DFT results

Calculations on a Ga atom (neighbours O at 1.86, 1.86, 1.96, 2.01 and 2.02 Å; nearest metal Ga at 2.81 Å; 2.97 Å from the defect) at interstitial H (charge +1; as a hydroxyl; nearest metals Ga at 2.4 Å, Ga at 2.5 Å, In at 2.7 Å, Ga at 2.8 Å and Ga at 3.0 Å) in amorphous indium-gallium oxide (1:5 In:Ga) with r2SCAN (remark: not checked against measurements; a learned potential made the glass; without the cell's charged background, about 0.2 eV higher per unit of positive charge; with the core hole its sign may differ) yield an initial-state Ga 1s binding-energy shift (relative to its element's mean in the defect-free film) of -0.15 eV and an initial-state Ga 1s binding-energy shift (relative to the same atom without the defect) of 0.40 eV.
Calculations on the polar Pca2₁ phase of Hf0.5Zr0.5O2 with 12.5 cat.% Sc and 12.5 cat.% Ta (stress-free, one Hf12Zr12Sc4Ta4O64 SQS, homogeneous ferroelectric reversal, oxygen shifting across the cation planes via the Pbcm phase) with r²SCAN+rVV10 yield a volume per cation site (at the transition state) of 32.31 Å³ and a calculated band gap (at the transition state) of 3.99 eV.
With PBEsol, we obtain for the Ru atom at a Σ9 [1-10] asymmetric tilt boundary with (111)/(-1-15) boundary planes in fcc Cu (one impurity atom per 1.00 nm²) (remark: the same calculation in r2SCAN missed its lab check) a segregation energy from a substitutional site in bulk Cu (negative if bound) (most stable site) of -0.15 eV.
With HSE06, we obtain for Mo on B's site in zinc-blende BP (F-43m) a highest stable charge of 1 e and a lowest stable charge of -1 e.
With rev-vdW-DF2, we obtain for the reaction W((CH3)3CN)2(N(CH3)2)2(g) + 4 SiH3Cl(g) → WSi2(s) + 2 CH3C(CH2)CH3(g) + 2 CH3NCH2(g) + 2 SiCl2(g) + 5 H2(g) + 2 NH3(g) (remark: this method missed its lab check, putting depositions too far uphill) an electronic reaction energy of 3.97 eV, a reaction free energy with each gas at 1 bar (200 °C) of -1.77 eV, a reaction free energy with each gas at 1 bar (300 °C) of -2.87 eV and a reaction free energy with each gas at 1 bar (400 °C) of -3.97 eV.
With PBE0-D3(BJ), we obtain for gaseous TaCl4(StBu) a shortest Ta-Cl distance (centre to ligand) of 2.285 Å, a longest Ta-Cl distance (centre to ligand) of 2.314 Å, a Ta-S distance (centre to ligand) of 2.314 Å, an intrinsic atomic orbital charge on the central Ta of 1.22 e and a Bader charge on the central Ta of 2.50 e.
Calculations on F on O's site in amorphous In-Ga oxide (In:Ga = 2:1) (charge +1, as a fluoride ion, with F bonded to Ga at 1.97 Å, In at 2.23 Å) with r2SCAN (remark: a learned potential made the glass) yield a highest harmonic wavenumber of the defect's atoms, with the host held of 388 cm-1 and a Bader charge of that F of -0.80 e.
With HSE06, we obtain for the Cr interstitial in alpha-quartz silica (remark: a lower state may be missing; this method missed its lab check on levels) a zero phonon line (electron capture at charge +2) of 3.93 eV, a relaxation energy (electron capture at charge +2) of 1.35 eV, a mean phonon energy (electron capture at charge +2) of 76 meV, a lower bound on the Huang Rhys factor (electron capture at charge +2) of 17.8, a classical barrier to nonradiative capture (electron capture at charge +2) of 1.23 eV and an emission peak if radiative (electron capture at charge +2) of 2.58 eV.
With PBE0-D3(BJ), we obtain for the gas-phase reaction Ir(C5Me5)(CO)2 + NH3 → Ir(NH2)(CO)2 + C5Me5H (remark: not checked against measurements) a reaction enthalpy at 298 K of 164.3 kJ/mol and a reaction entropy at 298 K and 1 bar of 37 J/(mol K).
Calculations on an O vacancy in amorphous InGaZnO4 (cooled at 270 K/ps) (mean over O sites bonded to 1 In + 3 Zn) with r2SCAN (remark: a learned potential made the glass; not checked against measurements) yield an energy relative to the average O site (charge +2) of 0.07 eV.
Calculations on wurtzite GaN doped with 12.5% B on the cation sites (no applied stress, one SQS realization with cell contents Ga42B6N48) with r²SCAN+rVV10 (remark: not checked against measurements) yield a lattice constant a of 3.099 Å and a lattice constant c of 5.057 Å.
With r²SCAN ΔSCF, we obtain for the metal atom (of those within 4 Å) whose 1s level changes most at interstitial H (charge +1) in amorphous In-Ga-Zn oxide (In:Ga:Zn = 1:2:1) (remark: not checked against measurements; a learned potential made the glass; some sites include a lasting rearrangement of the glass) a scatter (1σ) of the core-level Ga 2p binding-energy shift (over 5 sites where that is Ga) of 0.42 eV, a scatter (1σ) of the core-level In 3d binding-energy shift (over 5 sites where that is In) of 0.16 eV and a scatter (1σ) of the core-level Zn 2p binding-energy shift (over 5 sites where that is Zn) of 0.07 eV.